Calculated properties

Compound & Space group & Method & Formation energy [eV per atom] \\
\hline
hexagonal NdCo4Ga & P6/mmm & DFT (PBE) & -0.19 \\
tetragonal RuNiAg2 & P4/mmm & RPBE & 0.48 \\
rhombohedral Cs4HfSnCl12 & R-3m & DFT (LDA) & -2.17 \\
tetragonal SrAl2ZrO6 & P4/mmm & r²SCAN+rVV10 & -3.30 \\